DFT results

Task: estimate the r²SCAN+D3(BJ) result for the neutral Li_Ca defect (8-fold site) in Li4Ca3Si2N6 in C2/m (cell size N_atoms = 30) (remark: doubtful: the moment doesn't fit the electron count, so bands are partly filled on this k-mesh).
Answer: calculated largest gap near EF 3.063 eV and calculated ε(lowest unoccupied) − ε(highest occupied) 0.000 eV

Q: What does TM give for the neutral Se_Te defect (site 2 of 3) in W2SeTe3 in P-6m2 (48-atom supercell, referenced to the pure elements) (remark: doubtful: it includes the strain energy of another functional's geometry)?
A: The energy of formation is -0.59 eV.